Compound, Space group, Case, Theory, Remark, Result
Nb4GaC2P, P-6m2, "Sn substituting for Ga, 1 in 4", DFT-HSE06, -, density of states within about 0.4 eV of the Fermi energy 0.323 states/eV per atom
orthorhombic Ti₃Nb₃Ge₄, Amm2, "neutral Ge vacancy (V_Ge) (site 1 of 3), simulation box of 40 atoms", DFT-PBEsol, -, density of states within about 0.4 eV of the Fermi energy 0.537 states/eV per atom
cubic ZrRuRhGa, F4̄3m, "substitutional Hf impurity at the Zr site (Hf_Zr), 1 in every 8 substituted", DFT-PBEsol, -, density of states within about 0.4 eV of the Fermi energy 0.161 states/eV per atom
triclinic Ag₂Te₂S, P1̄, "substitutional Se impurity at the Te site (Se_Te) (next to 3 Ag and 1 Te), 1 in every 12 substituted", DFT-r2SCAN, -, density of states within about 0.4 eV of the Fermi energy 0.384 states/eV per atom
tetragonal ScFe₂Pt₉, P4/mmm, "neutral Pt vacancy (V_Pt) (site 3 of 4), simulation box of 24 atoms", MS1, not the ground state, density of states within about 0.4 eV of the Fermi energy 0.748 states/eV per atom; spin polarisation in the vicinity of the Fermi level -3.98 %; net spin magnetic moment per cell 17.64 μ_B; largest atomic spin magnetic moment 3.529 μ_B
Ni3Zn4, P63/m, "Au substituting for Zn (next to 9 Ni and 3 Zn), 1 in 16", DFT-HSE06, -, density of states within about 0.4 eV of the Fermi energy 0.371 states/eV per atom
tetragonal Pt₂CuZn, P4/mmm, -, rSCAN, -, density of states within about 0.4 eV of the Fermi energy 0.503 states/eV per atom
tetragonal MnPt₁₂In₃, P4/mmm, -, DFT-PBEsol, -, density of states within about 0.4 eV of the Fermi energy 0.702 states/eV per atom; spin polarisation in the vicinity of the Fermi level 14.42 %; largest atomic spin magnetic moment 3.668 μ_B
rhombohedral Sc₂AsO, R3̄m, "substitutional Ge impurity at the As site (Ge_As), 1 in every 7 substituted", DFT-r2SCAN, -, density of states within about 0.4 eV of the Fermi energy 0.369 states/eV per atom
tetragonal ordered TiTa₀.₅Nb₀.₅C₂, P4mm, -, r2SCAN+SOC, -, density of states within about 0.4 eV of the Fermi energy 0.264 states/eV per atom
tetragonal YSi₃, I4/mmm, "substitutional As impurity at the Si site (As_Si) (site 2 of 2), 1 in every 24 substituted", DFT-PBEsol, -, density of states within about 0.4 eV of the Fermi energy 0.376 states/eV per atom
tetragonal ScCu₄P₂, P4₂/mnm, -, DFT (LDA), -, density of states within about 0.4 eV of the Fermi energy 0.262 states/eV per atom